unsupported 6-cation-layer (100) slab cleaved from ferroelectric o-ZrO2 (Pca21), polar axis c, 1×2 cell, bare, doped with 1 Si for Zr per 51 Å² cell, dopants in the outermost cation layer
functional: r2SCAN on r2SCAN+rVV10 geometries
remark: not checked against measurements
solution energy (taking up α-cristobalite and giving off monoclinic ZrO2): 0.004 eV per Si
change on doping in the vacuum-level step (face near the dopants minus far face): 0.88 eV

a free-standing (101) film of 6 cation layers cut from tetragonal (P42/nmc) Hf0.5Zr0.5O2, indexed on a 3.6 × 3.6 × 5.2 Å cell, Hf and Zr in alternate planes, bare, doped with 1 Si for Hf per 45 Å² cell, dopants in the middle layers
functional: LDA on r2SCAN+rVV10 geometries
remark: not checked against measurements
solution energy (taking up α-cristobalite and giving off monoclinic HfO2): 0.581 eV per Si
magnitude of the change on doping in the vacuum-level step: 0.07 eV

unsupported 6-cation-layer (001) slab cleaved from ferroelectric o-HfO2 (Pca21), polar axis c, 1×2 cell, with 2 × (OH⁻ added on the positive face and H⁺ added on the negative face), doped with 1 Si for Hf per 52 Å² cell, dopants in the outermost cation layer at the polarization's positive face
functional: LDA on r2SCAN+rVV10 geometries
remark: not checked against measurements
solution energy (taking up α-cristobalite and giving off monoclinic HfO2): -0.151 eV per Si